Computed values

[r²SCAN+U] HoCr2O5 (P21/c) (remark: 4f moments left out): highest magnetic moment on any atom = 2.29 μ_B, saturation magnetic polarisation Js = 0.00 T, energy of the lowest non-ferromagnetic order relative to the ferromagnetic state = -1.2 meV per magnetic atom